Computed values

Formula	Symmetry	Functional	Remark	Result
NaCuTiSe3	Cmcm	r²SCAN	-	site magnetic moment (max.) 0.06 Bohr magnetons; spontaneous magnetization 0.00 T; magnitude of the spin polarisation of the Fermi-level density of states 43 %
Na5Rh2RuO8	C2/m	r²SCAN	the magnetic order is undecided	site magnetic moment (max.) 1.18 Bohr magnetons; spontaneous magnetization 0.09 T; magnitude of the spin polarisation of the Fermi-level density of states 22 %; FM stabilisation energy against the most favourable competing order 0.0 meV per magnetic atom
LaGdCu7	Cmc21	GGA-PBE	-	site magnetic moment (max.) 7.00 Bohr magnetons; spontaneous magnetization 0.00 T; magnitude of the spin polarisation of the Fermi-level density of states 0.0 %; FM stabilisation energy against the most favourable competing order -5 meV per magnetic atom
U2Ge	Pnma	r²SCAN	-	site magnetic moment (max.) 1.84 Bohr magnetons; spontaneous magnetization 0.00 T; magnitude of the spin polarisation of the Fermi-level density of states 0.0 %; FM stabilisation energy against the most favourable competing order -4 meV per magnetic atom
Mn2Fe2AlB4	Immm	r²SCAN	-	site magnetic moment (max.) 2.12 Bohr magnetons; spontaneous magnetization 1.02 T; magnitude of the spin polarisation of the Fermi-level density of states 36 %; FM stabilisation energy against the most favourable competing order 21 meV per magnetic atom
EuCuP	I41md	r²SCAN	-	site magnetic moment (max.) 6.75 Bohr magnetons; spontaneous magnetization 1.41 T; magnitude of the spin polarisation of the Fermi-level density of states 100 %; FM stabilisation energy against the most favourable competing order 31 meV per magnetic atom
Li5Ni8Al5O18	Pm	r2SCAN+U	-	site magnetic moment (max.) 1.66 Bohr magnetons; spontaneous magnetization 0.00 T; FM stabilisation energy against the most favourable competing order -107 meV per magnetic atom
Li2NiPtO4	P2/m	r2SCAN+U	-	site magnetic moment (max.) 1.68 Bohr magnetons; spontaneous magnetization 0.00 T; FM stabilisation energy against the most favourable competing order -3 meV per magnetic atom